Computed values

SOGGA11 run on Hg2Cd3Se4Te in Imm2, no. 44, +2% biaxial strain parallel to (100), zero out-of-plane strain finished: energy relative to the unstrained structure = 5.017 meV atom⁻¹, average in-plane stress (tensile positive) = 1.459 GPa
HSE06 run on alpha-sodium carbonate, -1.5% biaxial strain parallel to (0001), zero out-of-plane strain finished: calculated Eg^dir = 5.037 eV, energy relative to the unstrained structure = 2.871 meV atom⁻¹, average in-plane stress (tensile positive) = -2.569 GPa
PBEsol run on MnFeGe2 in P4/mmm, no. 123, under biaxial strain of -0.75% in the (100) plane finished: mean density of states in a window of roughly ±0.2 eV centred on EF = 0.720 states/eV per atom, average band velocity magnitude at EF = 3.107 10⁵ m/s, spin polarization near EF = -38.28 %, highest spin magnetic moment among all atomic sites = 0.743 μB, energy relative to the unstrained structure = 1.468 meV atom⁻¹, average in-plane stress (tensile positive) = -2.605 GPa
MACE-MPA-0 (machine-learned potential) run on ScIrRuB2 in I-4m2, no. 119 (remark: without LO-TO splitting) finished: highest Γ-point phonon frequency = 457 cm⁻¹
optPBE-vdW run on Ru4Rh in I4/m, no. 87 finished: heat of formation = 0.07 eV atom⁻¹
r2SCAN run on Pu4YCo3 in I4/mcm, no. 140 (remark: doubtful) finished: heat of formation = -0.04 eV atom⁻¹
RS-DDH run on C14H14N4O6 in P-1, no. 2, ε_[010] = +1.2%, uniaxial finished: calculated energy gap = 5.17 eV
HSE06+D3(BJ) run on C11H7N in P2_1, no. 4, under biaxial strain of +2.25% in the (001) plane finished: calculated Eg^dir = 3.506 eV, harmonic mean of the directional hole effective masses = 2.715 m₀
RPA@r²SCAN run on RuCu2O5 in I4mm, no. 107 finished: heat of formation = -0.59 eV atom⁻¹
PET-OMat-S (machine-learned potential) run on GdAgGe in P6_3/mmc, no. 194 finished: lowest optical phonon frequency at Γ (imaginary shown as negative) = -81.51 cm⁻¹
HSE06 run on Ag5Pt2 in I4/mmm, no. 139, lattice parameters set to Ag5Cu2 values finished: mean density of states in a window of roughly ±0.2 eV centred on EF = 0.393 states/eV per atom
r²SCAN+rVV10 run on CoNi4 in I4/mmm, no. 139 finished: mean density of states in a window of roughly ±0.2 eV centred on EF = 1.033 states/eV per atom, spin polarization near EF = -74.75 %, highest spin magnetic moment among all atomic sites = 1.966 μB, orbital moment of the most magnetic element = 0.086 μB
PET-OMat-S (machine-learned potential) run on CaAu4In2 in I4/mmm, no. 139, under biaxial strain of -1% in the (100) plane finished: energy relative to the unstrained structure = 1.034 meV atom⁻¹, average in-plane stress (tensile positive) = -0.878 GPa
LDA run on Ta7Ni in I4/mmm, no. 139 finished: mean density of states in a window of roughly ±0.2 eV centred on EF = 0.707 states/eV per atom
rev-vdW-DF2 run on SnGeSeTe in P2_1/m, no. 11 finished: heat of formation = -0.22 eV atom⁻¹
PET-OMat-S (machine-learned potential) run on BaSrMg5Au5 in Pmmm, no. 47 finished: lowest optical phonon frequency at Γ (imaginary shown as negative) = 36.56 cm⁻¹
HSE06 run on Sr3PbO4 in Pm-3m, no. 221 finished: average volume per atom = 17.3 Å³/atom
HSE06 run on BaBF5 in Pmn21 finished: average volume per atom = 13.9 Å³/atom
r2SCAN run on Zr2Mo2CrC5 in R3m, no. 160 finished: mean density of states in a window of roughly ±0.2 eV centred on EF = 0.237 states/eV per atom, spin polarization near EF = 0.56 %, highest spin magnetic moment among all atomic sites = 2.214 μB
r2SCAN run on Co2Pt5Ni3Si5 in R3m, no. 160 finished: heat of formation = -0.16 eV atom⁻¹
rev-vdW-DF2 run on ReF6 (rhenium hexafluoride) in P-31m, no. 162 finished: highest spin magnetic moment among all atomic sites = 0.782 μB
PBEsol run on SrMg3SnN4 in Cm, no. 8 finished: conduction-band effective mass = 0.17 m₀
SOGGA run on PdNiSn4 in P4/mmm, no. 123 finished: lowest optical phonon frequency at Γ (imaginary shown as negative) = 75.33 cm⁻¹
optB88-vdW run on Cu5Al6 in Immm, no. 71 finished: mean density of states in a window of roughly ±0.4 eV centred on EF = 0.268 states/eV per atom
HSE06 run on ZrNbCu2Sn4 in Cm, no. 8, under an applied pressure of 8 GPa finished: mean density of states in a window of roughly ±0.4 eV centred on EF = 0.234 states/eV per atom
vdW-DF2 run on InGa6P7 in R3m, no. 160 (remark: doubtful: it includes the strain energy of another functional's geometry) finished: heat of formation = -0.33 eV atom⁻¹
HSE06 run on Zr4HfAlN6 in C2/m, no. 12, under biaxial strain of +1% in the (001) plane finished: calculated energy gap = 0.00 eV
SevenNet-0 (machine-learned potential) run on CsBe4Bi3 in P4/mmm, no. 123 finished: lowest optical phonon frequency at Γ (imaginary shown as negative) = -147.4 cm⁻¹
PBEsol run on Hf3TiS8, two-dimensional (2D) nanosheet finished: calculated energy gap = 0.55 eV
PET-OMat-S (machine-learned potential) run on ReFe6Ge6 in P6/mmm, no. 191 finished: heat of formation = 0.00 eV atom⁻¹
PBEsol run on MoAlF6 in Fm-3m finished: calculated energy gap = 1.84 eV
GLLB-SC run on zinc-blende gallium nitride, ε_[110] = +0.8%, uniaxial finished: conduction-band effective mass = 0.18 m₀; vs measured: unstrained GaN (zincblende, F-43m): electron mass = 0.15 m_e (band edge)